pyroxene-type BiGaO$_3$, (101)-oriented surface
functional: r2SCAN+rVV10
surface energy: 0.90 J/m2

Ti$_2$ON$_2$ in P1, no. 1, (1-31)-oriented surface
functional: DFT-r2SCAN
surface energy: 1.24 J/m2

MgHf5N5 in C2/m, (201) surface
functional: DFT-r2SCAN
surface energy: 2.13 J/m2

Y$_3$Ag$_4$Al$_4$ in Immm, no. 71, (100)-oriented surface
functional: DFT-r2SCAN
surface energy: 1.07 J/m2